Computed values

| Compound | Symmetry | Case | Functional | Remark | Defect formation energy at the valence band maximum (q = +1) [eV] | Defect formation energy at the valence band maximum (q = 0) [eV] | Defect formation energy at the valence band maximum (q = -1) [eV] | Midgap formation energy [eV] |
|---|---|---|---|---|---|---|---|---|
| ordered Ge0.25Si0.75 | P-4m2, tetragonal | F dopant on a Ge site (F_{Ge}), an ordered alloy, in the growth that favours it most, with chemical potentials relative to the elements of -4.24 eV for F and 0 eV for Ge | r2SCAN with HSE06 band edges | not checked against measurements | 3.63 | 3.93 | 4.76 | 3.93 |